DFT results

formula	space group	system	theory	result
Sb2CrO2S3	I4/mmm	spins alternating (101) planes	HISS	calculated electronic band gap 0.00 eV
Rb2CaSe2O8	R-3m	-	hybrid DFT (HSE06)	calculated electronic band gap 6.00 eV
NiRhTa₄	I422	-	hybrid DFT (HSE06)	heat of formation -0.34 eV per atom
Sc2VPO8	I-4m2	at 1.5 GPa	hybrid DFT (HSE06)	dilatation ΔV/V -0.917 %